Calculated properties

- Y4N2STeSe (space group P-1), P-1 order with 80% unlike pairs: HSE calculated band-gap energy 2.2 eV
- Hf$_4$MoTi (space group Amm2), 8 GPa: OFR2 calculated band-gap energy 0.0 eV